Simulation summary

Compound  Space group  Theory  ΔHf [eV atom⁻¹]
intermetallic Nb3W2Mo2  R-3m  DFT-HSE06  -0.09